Simulation summary

[r2SCAN meta-GGA] La2Cu4AlSn3 [No. 115]: Bader partial charge averaged over La sites = 1.50 e, Bader partial charge averaged over Cu sites = -0.64 e, Bader partial charge averaged over Al sites = 0.78 e, Bader partial charge averaged over Sn sites = -0.40 e